According to SCAN+rVV10, Pb5CdSeTe5 (P3m1) (-2.4% biaxial strain in the (0001) plane) has a hole mass (harmonic mean over directions) of 0.165 m_e.
At the DFT-LDA level, Ca2N2S (C2/c) shows a volume of 16.1 Å³ per atom.
At the SOGGA level, Hf3FeIr2 (P4/mmm) (-2.4% (001) biaxial strain) shows a volume of 16.3 Å³ per atom.
According to DFT-LDA, GeSSe (P2) has a bulk modulus of 36 GPa.
According to GGA-PBEsol, Co2NiIn3 (I4/mmm) (I4/mmm configuration, 67% heteroatomic pairs) has an energy of formation of 0.02 eV per atom.
At the r²SCAN level, Li5IrO4 (C2/m) shows an energy of formation of -1.77 eV per atom.
At the GGA-PBEsol level, AgInSn (C2/m) shows a lowest optical phonon at the zone centre (negative if imaginary) of 34.84 cm⁻¹.
According to GFN1-xTB (tight binding), HfTi3CN2 (P1) ([100] axis strained uniaxially by -2.4%) has an energy relative to the unstrained cell of 4.635 meV/atom and a uniaxial stress, positive in tension of -6.173 GPa.
At the DFT-LDA level, Al3B3Sb4As2 (P3m1) (-0.8% (0001) biaxial strain) shows a density of states within about 0.4 eV of the Fermi level of 0.129 states/eV per atom.
At the DFT-LDA level, SrZn3Ga (I4mm) shows a density of states within about 0.2 eV of the Fermi level of 0.457 states/eV per atom.
According to SevenNet-l3i5 (machine-learned potential), ZrRhGa (Pnma) has an energy of formation of -0.81 eV per atom.
At the vdW-DF3-opt1 level, ScPtCuGa (F-43m) shows a calculated band gap of 0.00 eV.
According to GGA-PBEsol, Hg4Zn2S3Te3 (P3m1) has a volume of 27.7 Å³ per atom.
At the MACE-MPA-0 (machine-learned potential) level, NiPd3InSb (P3m1) shows a volume of 16.6 Å³ per atom.
According to GGA-PBEsol, antiperovskite Sr3GeO (Pnma) ([010] axis strained uniaxially by +1.2%) has an energy relative to the unstrained cell of 0.925 meV/atom and a uniaxial stress, positive in tension of 0.991 GPa.
At the r²SCAN level, Cs2PbBr4 (C2/m) (remark: doubtful) shows a hole mass (harmonic mean over directions) of 1.925 m_e.